Calculated properties

compound; theory; remark; maximum possible log10 k∞ at 200 °C, k∞ in s⁻¹; maximum possible log10 k∞ at 300 °C, k∞ in s⁻¹; maximum possible log10 k∞ at 400 °C, k∞ in s⁻¹
gas-phase reaction Si(vinyl)4 → Si(vinyl)3 + vinyl; a collision-limit estimate on ωB97M(2)//PBE0-D3(BJ); not checked against measurements; -25.8; -17.9; -12.3
gas-phase reaction Zr(NCO)4 → Zr(NCO)3 + NCO; a collision-limit estimate on ωB97M-V//PBE0-D3(BJ); not checked against measurements; -35.1; -25.6; -18.9
gas-phase reaction SeH(tBu) → SeH + tBu; a collision-limit estimate on PBE0-D3(BJ); not checked against measurements; -7.9; -3.4; -0.2
the gas-phase reaction MoF(OH)4 → Mo(OH)4 + F; a collision-limit estimate on CCSD(T)//PBE0-D3(BJ); not checked against measurements; -31.3; -22.7; -16.7
gas-phase reaction BCl2I → BClI + Cl; a collision-limit estimate on r2SCAN-D4//PBE0-D3(BJ); not checked against measurements; -35.0; -25.9; -19.5
gas-phase reaction Hf(NMe2)2 → Hf(NMe2) + NMe2; a collision-limit estimate on CCSD(T)//PBE0-D3(BJ); not checked against measurements; -24.9; -17.1; -11.7
gas-phase reaction AlCl2(OiPr) → AlCl2 + OiPr; a collision-limit estimate on r2SCAN-D4//PBE0-D3(BJ); not checked against measurements; -30.0; -21.3; -15.2
gas-phase reaction NbBr4 → NbBr3 + Br; a collision-limit estimate on PBE0-D3(BJ); not checked against measurements; -20.1; -13.5; -8.9